Simulation summary

Hg4S2SeTe (space group #1), P1 site ordering, fraction of unlike pairs = 58% by PBE+D3 (remark: doubtful: it includes the strain energy of another functional's geometry) → heat of formation -0.19 eV/atom
Si4C3Ge (space group #215) by DFT (PBE) → heat of formation 0.23 eV/atom
AgSbTi2O6 (space group R3) by DFT (r2SCAN) (remark: doubtful: it includes the strain energy of another functional's geometry) → heat of formation -2.35 eV/atom
beta-CuCNS (space group #186) by PET-MAD-S 1.6 (machine-learned potential) → heat of formation 0.09 eV/atom
PbAl2HfO6 (space group Imm2) by DFT (PBEsol) → heat of formation -2.75 eV/atom
NaHHf2O5 (space group #8) by DFT (r2SCAN) (remark: doubtful: it includes the strain energy of another functional's geometry) → heat of formation -2.87 eV/atom
InGaAlAs3 (space group #1) by PBE+D3(BJ) (remark: doubtful: it includes the strain energy of another functional's geometry) → heat of formation -0.31 eV/atom
IrAgCu (space group #156) by DFT (PBEsol) → heat of formation 0.19 eV/atom
ordered Ge0.5Si0.5O2 (space group #187) by LAK (remark: doubtful: it includes the strain energy of another functional's geometry) → heat of formation -2.38 eV/atom
CdSb (space group #123) by PET-OMat-S (machine-learned potential) → heat of formation 0.07 eV/atom [experiment: CdSb (Pbca): formation enthalpy -15.1 kJ/mol (298 K)]
BiPb2TaO6 (space group #25) by DFT (r2SCAN) (remark: doubtful: it includes the strain energy of another functional's geometry) → heat of formation -1.88 eV/atom
TiGe2O6 (space group #5) by DFT (PBEsol) → heat of formation -2.15 eV/atom
Ga3P2As (space group #156) by DFT (PBEsol) → heat of formation -0.37 eV/atom
Hf2RuVO8 (space group Cmm2) by DFT (PBEsol) → heat of formation -2.65 eV/atom
YSbSe3 (space group Immm) by DFT (PBE) → heat of formation -0.79 eV/atom
WMoTe4, sheet by DFT (PBE) → heat of formation -0.17 eV/atom